Simulation summary

Pb2ZrTiO6 [Pmm2] by PBE (remark: doubtful) → lattice parameter c 4.501 angstrom
trigonal AuInSSe [P3m1, No. 156] by PBE+D3(BJ) (remark: doubtful) → lattice parameter c 6.826 angstrom
trigonal Ga₆Al₂TeSe₇ [P3m1, No. 156], -0.5% biaxial strain in the (10-10) plane by r2SCAN+D3(BJ) → lattice parameter c 32.32 angstrom, ρ_calc 4.771 g/cm³, average nearest-neighbor distance 2.459 angstrom, minimum first-shell distance around Al 2.446 angstrom, maximum first-shell bond length around aluminum 2.479 angstrom, strain along the (101̄0) plane normal 0.203 %
tetragonal WSi₂ [I4/mmm, No. 139], -2% uniaxial strain along [100] by PBEsol → lattice parameter c 7.840 angstrom, ρ_calc 10.05 g/cm³, average nearest-neighbor distance 2.597 angstrom, minimum first-shell distance around Si 2.597 angstrom, maximum first-shell bond length around silicon 2.621 angstrom, mean strain normal to the load axis 0.400 %; vs observed: unstrained WSi2 (I4/mmm): density 9.86 g/cm³; unstrained WSi2 (tetragonal, I4/mmm): a = 3.21, c = 7.829 Å
tetragonal SnCd₂Se₃ [I4/mmm, No. 139], +1.2% biaxial strain in the (100) plane by PBE → lattice parameter c 17.65 angstrom, ρ_calc 6.336 g/cm³, average nearest-neighbor distance 2.883 angstrom, minimum first-shell distance around Se 2.857 angstrom, maximum first-shell bond length around selenium 2.993 angstrom, strain along the (100) plane normal -1.060 %
tetragonal MnFePdNi₅ [P4/mmm, No. 123], +0.8% biaxial strain in the (100) plane by PBEsol → lattice parameter c 7.135 angstrom, ρ_calc 9.278 g/cm³, average nearest-neighbor distance 2.466 angstrom, minimum first-shell distance around Mn 2.531 angstrom, maximum first-shell bond length around manganese 2.612 angstrom, strain along the (100) plane normal -0.872 %
tetragonal BaO2 [I4/mmm] by PBE (remark: doubtful) → lattice parameter c 6.959 angstrom; vs observed: a = 3.815, c = 6.851 Å (tetragonal CaC2 type, 298 K)
hexagonal NbWSe₂Te₂ [P6̄m2, No. 187], -1% uniaxial strain along [11-20] by rev-vdW-DF2 → lattice parameter c 13.35 angstrom, ρ_calc 8.182 g/cm³, average nearest-neighbor distance 2.669 angstrom, minimum first-shell distance around Te 2.727 angstrom, maximum first-shell bond length around tellurium 2.734 angstrom, mean strain normal to the load axis 0.240 %